{"formula": "OH-terminated α-cristobalite SiO₂(101) bearing 4.9 single Si–OH groups per square nanometer", "case": "Cl atom (in Cl3H2NW; bonded to W; one of 3 alike) of the adsorbed product of the step O-WCl4* + NH3 → O-WCl3(NH2)* + HCl (earlier: WCl5 binds at O-H and loses Cl as HCl), coverage 0.61 per nm²", "xc": "r2SCAN on r2SCAN+rVV10 geometries", "remark": "the product may have lower forms", "atoms-in-molecules (AIM) charge on Cl in the ground state [e]": -0.52, "final-state partial charge on Cl from Bader analysis, including the charge of the core hole [e]": 0.10, "increase in the adsorbate's Bader electron population with the core hole (an overestimate of the charge transfer)": 0.19, "initial-state Cl 2p3/2 CLS range over like atoms (max − min) [eV]": 0.34}
{"formula": "amorphous HfO₂ with 6.7 OH groups/nm²", "case": "Cl atom (bonded to In; accepting an H bond from O; one of 2 alike) of intact adsorbed InCl3, coverage 0.84 per nm²", "xc": "r2SCAN on r2SCAN+rVV10 geometries", "remark": "one small patch, and a learned potential made the glass", "atoms-in-molecules (AIM) charge on Cl in the ground state [e]": -0.61, "final-state partial charge on Cl from Bader analysis, including the charge of the core hole [e]": 0.08, "increase in the adsorbate's Bader electron population with the core hole (an overestimate of the charge transfer)": 0.17, "initial-state Cl 2p3/2 CLS range over like atoms (max − min) [eV]": 0.10}